Calculated properties

compound; symmetry; case; theory; remark; isotropic hyperfine constant a(⁷Li) [MHz]; anisotropic ⁷Li hyperfine constant b (A∥ = a + 2b) [MHz]; ⁷Li quadrupolar coupling constant C_Q [MHz]; Voronoi atomic spin population ρ [electrons]
monoclinic hafnium oxide; -; Li in an interstitial position (Li_i), charge 0, spin 1/2, about C1 symmetry, nucleus: Li with 5 O at 1.82 to 2.11 Å and 2 Hf at 2.43 to 2.60 Å, part of the defect, 2.43 Å from the atom with the most spin; PBEsol on HSE06 geometries; this charge is never the stable one; 0.45; 0.64; -0.26; 0.009
IGZO; P2/m, no. 10; substitutional F impurity at the O site adjacent to a substitutional Li impurity at the Zn site (FO–LiZn), Ga and Zn ordered in rows, charge +1, spin 1/2, on the O site with 3 In and 1 Zn at a mean 2.12 Å, about Cs symmetry, nucleus: Li with 4 O at 1.90 to 2.13 Å and 1 F at 2.08 Å, part of the defect, 2.13 Å from the atom with the most spin; HSE06; -; -1.83; 2.17; 0.15; -0.004